C14H6F8Si (space group C2/c); r²SCAN+rVV10; cell volume per atom: 11 Å³/atom
Ba2BiCu2S5 (space group C2/m, #12); r2SCAN meta-GGA; cell volume per atom: 24 Å³/atom
Ru2GaSn (space group P4/mmm, #123); r2SCAN meta-GGA; cell volume per atom: 15 Å³/atom
Rb3TlTe2O8 (space group P-3m1); r2SCAN meta-GGA; cell volume per atom: 21 Å³/atom
Mn4AuC2As (space group P-6m2, #187); r2SCAN meta-GGA; cell volume per atom: 12 Å³/atom
C12H16O7 (space group P-1, #2); r²SCAN+rVV10; cell volume per atom: 9 Å³/atom
VPd5Pt6 (space group Cmmm, #65); r2SCAN meta-GGA; cell volume per atom: 15 Å³/atom
Nb3C2 (space group Fddd, #70); r2SCAN meta-GGA; cell volume per atom: 13 Å³/atom